{"compound": "W-site-doped 2H-WSe2 (P63/mmc) with an atomic ratio Ru/(W + Ru) of 4.17% (6.7×10²⁰ cm⁻³)", "system": "bulk layered, fixed cell of the undoped crystal (r2SCAN+rVV10), periodic neutral dopants, C2v site, SOC excluded", "method": "TASK on r2SCAN+rVV10 geometries", "remark": "not checked against measurements; another form is close in energy, and other methods may prefer it", "theoretical mean energy of the second-lowest impurity band in the gap (above the valence band edge) [eV]": 1.27, "theoretical bottom of the second-lowest impurity band in the gap (above the valence band edge) [eV]": 1.12, "theoretical top of the second-lowest impurity band in the gap (above the valence band edge) [eV]": 1.34, "filling of the second-lowest impurity band in the gap [%]": 0.0, "share on Ru of the second-lowest impurity band in the gap [%]": 26, "share on Ru's neighbors of the second-lowest impurity band in the gap [%]": 13}